According to r2SCAN+rVV10, LaTe2 (lanthanum ditelluride) (P4/nmm) has a shear modulus of 28 GPa and an elastic modulus of 72 GPa.

At the DFT-r2SCAN level, Ba2Bi3 (I-43d) shows a magnetization M of 0.0 μB per atom.